[r²SCAN+rVV10] hexagonal NbKO2 in P63/mmc: average volume per atom = 12 Å3/atom
[r2SCAN] D03 WTa3(111): surface energy = 3.2 J/m²
[HSEsol] tetragonal In4CdI6 in P4/mnc: calculated direct gap Eg^dir = 1.87 eV, mass per unit volume = 5.75 g/cm3, signed distance to the hull of all other phases (positive above) = 3 meV per atom
[r2SCAN] orthorhombic Nb6Si in Cmcm: average volume per atom = 18 Å3/atom
[r²SCAN+rVV10] tetragonal AlPO4 in P-4n2: magnetic moment = 0.0 μ_B/atom
[r²SCAN+rVV10] monoclinic Sn2Pb2RbCs3 in C2: signed distance to the hull of all other phases (positive above) = 23 meV per atom
[r²SCAN+rVV10] rhombohedral Y2GeS in R-3m: mass per unit volume = 5.02 g/cm3, signed distance to the hull of all other phases (positive above) = 37 meV per atom, E_coh = 5.67 eV atom⁻¹, electronic DOS g(EF) = 0.18 per eV per atom
[r2SCAN] rhombohedral Sc2GeTe in R-3m: formation enthalpy = -1.2 eV atom⁻¹
[r²SCAN+rVV10] monoclinic Zn3Fe3As4 in C2/m: formation enthalpy = -0.1 eV atom⁻¹
[r²SCAN+DMFT at 600 K with a fixed double counting] tetragonal CrTa4Si3 in I4/mcm, double counting: fixed, bands: r2scan, kelvin: 600: percentage of magnetic-ion-derived states at the poorer edge of the DMFT gap Eg, reported as 0 if Eg is zero or set by a wide band = 0.00 %
[r2SCAN] hexagonal SnSc3 in P63/mmc: maximum magnetic moment on an individual atom = 0.57 μB, magnetisation μ0M = 0.30 T, spin polarization ratio at the Fermi energy (absolute value) = 22 %, energy change from FM to the most stable non-FM ordering = 24 meV per magnetic atom
[r2SCAN] orthorhombic NbZrSc2N5 in Cmcm, no spin: average volume per atom = 12 Å3/atom